First-principles data

Formula; System; Theory; Remark; Result
bare (0001) face of ruthenium; "bis(ethylcyclopentadienyl)ruthenium adsorbed on a full inhibitor layer of iodoethane (bound by EtI → C2H4* + I* + ½ H2; 2.5 per nm²), less one molecule per cell,, 1.57 nm² supercell"; r2SCAN+rVV10; not checked against measurements; adsorption energy for molecular (undissociated) adsorption, negative if favourable -1.35 eV
gas-phase reaction TaCl2 → TaCl + Cl; -; a collision-limit estimate on r2SCAN-D4//PBE0-D3(BJ); "not checked against measurements; a ground state's spin is unsure; spin-orbit coupling is treated only roughly"; "log10 of an upper bound on the high-pressure rate constant in s⁻¹ at 200 °C -43.0; log10 of an upper bound on the high-pressure rate constant in s⁻¹ at 300 °C -32.7; log10 of an upper bound on the high-pressure rate constant in s⁻¹ at 400 °C -25.4"